Formula, System, Method, Remark, Result
O at the 86° (8 9̄ 1 5)/(4 3̄ 1̄ 1̄5) asymmetric GB in hcp Ru, "lowest arrangement found, 3.86 solute atoms per nm²", PBEsol + Landauer transport, the same calculation in r2SCAN missed its lab check on pure metals' clean boundaries; the solute changed the boundary's structure; a lower structure may exist, "solute-induced increase in specific grain boundary resistance 0.080 fΩ m²; specific resistance (resistance × area) 0.895 fΩ m²; mean electron reflectivity seen from the (8 9̄ 1 5) grain 56.6 %; mean electron reflectivity seen from the (4 3̄ 1̄ 1̄5) grain 62.2 %; area-normalised Landauer conductance, G/A 0.6632 ×10¹⁵ S/m²"
symmetric Σ5 [001] tilt grain boundary on the (310) plane of CsCl-type NiAl containing P in place of Ni, 3.86 solute atoms per nm², LAK + Landauer transport, the same calculation in r2SCAN missed its lab check on pure metals' clean boundaries; may not be converged, "solute-induced increase in specific grain boundary resistance 0.743 fΩ m²; specific resistance (resistance × area) 1.34 fΩ m²; average electron reflection coefficient 57.2 %; area-normalised Landauer conductance, G/A 0.4272 ×10¹⁵ S/m²"